DFT results

otherwise H-covered Si(001)-2×1, with its top layer of Ge, band of the twist of BH2 bonded to two Ge (mixed with the wag of H bonded to B and Ge; one mode per cell) at the reacting site after the step B2H6(g) → BH3* + BH3(g) (at the two atoms of one dimer (bare Ge and bare Ge)), 2.4 nm² cell by r²SCAN+rVV10 (remark: the product may have lower forms) → band position (harmonic approximation) 933 1/cm, harmonic frequency with H replaced by D 670 1/cm